Calculated properties

1. PbSiCTe, neutral Te-on-Pb antisite in a sheet, 36-atom cell, from the pure elements: DFT (PBEsol) (remark: doubtful) energy of formation -0.1 eV
2. AgCo₂Cu [P4mm], (110) facet, 7.6-Å-thick slab: r2SCAN meta-GGA electron work function 4.5 eV
3. Cd5HgTe6 [P3m1], neutral Te vacancy (site 5 of 6), 36-atom cell: DFT (PBE) calculated maximum bandgap in the neighbourhood of the Fermi energy 0.465 eV, calculated E_LUMO − E_HOMO 0.465 eV
4. In2GaSeS3 [P3m1]: PBEsol+D3(BJ) density of states within about 0.2 eV of the Fermi energy 0.410 states/eV per atom
5. SeTeZr, sheet: DFT (PBE) lattice parameter along the a axis 3.871 Å, average nearest-neighbour interatomic distance 2.766 Å, geometric thickness (center to center of the outermost atoms) 3.381 Å, average nearest-neighbor distance around Zr (CN = 6) 2.807 Å
6. GaAlNP [R3m], (11-20) surface, 5.2 Å film: DFT (PBE) density of states within about 0.2 eV of the Fermi energy 0.357 states/eV per atom
7. Sb₂Te₃ [R3̄m], sheet, 2-layer slab: HSE06 hybrid DFT valence band maximum below the vacuum level 4.8 eV
8. CNNb₂ [Imm2], (100) facet, 6.0-Å-thick slab: SevenNet-0 (machine-learned potential) specific surface energy 2.0 J/m^2